Calculated properties

[r2SCAN+SOC] tetragonal Rh₄Zn₂SnSi in P4/mmm, neutral vacant Rh site, cell size N_atoms = 32: electronic DOS in a window of about ±0.4 eV centered on the Fermi energy = 0.316 states/eV per atom
[r2SCAN+SOC] tetragonal TiAu₄Zn₃ in P4/mmm, neutral vacant Ti site, cell size N_atoms = 32: electronic DOS in a window of about ±0.4 eV centered on the Fermi energy = 0.455 states/eV per atom
[r²SCAN] cubic Ba₃MgO in Pm-3m, Li substituting for Mg, sublattice concentration 1/8: electronic DOS in a window of about ±0.4 eV centered on the Fermi energy = 0.860 states/eV per atom
[GGA-PBEsol] orthorhombic ZrMoN₂ in Pnma, O substituting for N (next to 3 Mo and 3 Zr), sublattice concentration 1/16: electronic DOS in a window of about ±0.4 eV centered on the Fermi energy = 0.297 states/eV per atom
[MS-B86bl] Hf2MnCo3 in P63/mmc, Mo substituting for Hf, 1 in 12 (remark: not the ground state; doubtful): electronic DOS in a window of about ±0.4 eV centered on the Fermi energy = 0.992 states/eV per atom, spin polarization around the Fermi energy = -10.54 %, M_tot per cell = 19.02 μB, max. atomic spin moment ms = 2.219 μB
[GGA-PBEsol] orthorhombic MnAu₅Zn₂ in Pbam, neutral vacant Mn site, cell size N_atoms = 32: electronic DOS in a window of about ±0.4 eV centered on the Fermi energy = 0.372 states/eV per atom, spin polarization around the Fermi energy = -12.99 %, M_tot per cell = 11.77 μB, max. atomic spin moment ms = 3.822 μB
[r²SCAN] tetragonal FePt₂Ni₉ in P4/mmm, Co substituting for Pt, sublattice concentration 1/8: electronic DOS in a window of about ±0.4 eV centered on the Fermi energy = 0.887 states/eV per atom, spin polarization around the Fermi energy = -65.52 %, M_tot per cell = 44.32 μB, max. atomic spin moment ms = 3.199 μB
[r2SCAN+rVV10] BaMn2Bi2 in I4/mmm, Se substituting for Bi, 1 in 10 (remark: not the ground state): electronic DOS in a window of about ±0.4 eV centered on the Fermi energy = 0.481 states/eV per atom, spin polarization around the Fermi energy = -43.12 %, M_tot per cell = 46.86 μB, max. atomic spin moment ms = 4.521 μB
[mBEEF] trigonal Sr₃HfAl₂O₉ in P-3m1: electronic DOS in a window of about ±0.4 eV centered on the Fermi energy = 0.560 states/eV per atom
[HSE] tetragonal Fe₅Co₂Pd₂Ni in P4/mmm (remark: doubtful: it relaxed to a cell whose proportions differ from the given one's by over 8%): electronic DOS in a window of about ±0.4 eV centered on the Fermi energy = 0.405 states/eV per atom, spin polarization around the Fermi energy = -45.33 %, max. atomic spin moment ms = 3.580 μB
[r2SCAN+SOC] tetragonal CsRbCd₂Sb₂ in P4mm: electronic DOS in a window of about ±0.4 eV centered on the Fermi energy = 0.116 states/eV per atom
[AM05] hP12-WB₂ in P6₃/mmc: electronic DOS in a window of about ±0.4 eV centered on the Fermi energy = 0.264 states/eV per atom